Computed values

We ran HSE06 on a slab model of the (110) surface of ordered Zr0.5Ti0.5O2 (about 7 Å thick ({100} on the underlying tetragonal axes)) and found that its theoretical band gap is 4.27 eV.
We ran HSE06 on a (110) film of TaCuZn2 (about 8 Å thick) and found that its theoretical band gap is 0.00 eV.
We ran HSE06 on CaMnRuSi2 (space group I-4m2) and found that its theoretical band gap is 0.00 eV.
We ran BEEF-vdW on TaMo3S4Se4 (space group Pm) and found that its theoretical band gap is 0.00 eV.
We ran LDA on Cs2HgF4 (space group I4/mmm) and found that its theoretical band gap is 2.00 eV.
We ran HSE06 on Hg4Zn4SeSTe6 (space group P1) and found that its theoretical band gap is 0.72 eV.
When a slab model of the (010) surface of SrWO4 (about 12 Å thick (on the ordered crystal's own axes), with Se for the outermost O) is calculated with HSE06, the theoretical band gap is 2.11 eV.
When a slab model of the (001) surface of ZrIn2 (about 14 Å thick, with Zn for the outermost In) is calculated with PBEsol, the theoretical band gap is 0.00 eV.